Simulation summary

monoclinic HfO2 [P21/c], complex formed by a N interstitial defect and a H interstitial defect, net spin 1 μB at charge +1 and 0 μB at charge 0, in a metastable form at charge +1; r²SCAN (remark: one charge is never the lowest (negative U); the host also self-traps holes; from an extrapolated curve; such barriers missed their lab check, and real ones can be far lower); hole capture barrier Eb (classical, CCD, initial charge state q = 0) 0.05 eV; Marcus hole-capture barrier, q = 0 0.08 eV